VSn4Te10 (P-3m1), -3% uniaxial strain along [11-20] by HSE06+D3(BJ) -> electronic density of states near the Fermi level (within about 0.4 eV) 0.368 states/eV per atom, DOS spin polarization near E$_F$ 3.55 %, largest atomic spin magnetic moment 2.107 μ_B, ΔE vs. the undeformed cell -0.134 meV atom⁻¹, uniaxial stress (tension positive) -0.725 GPa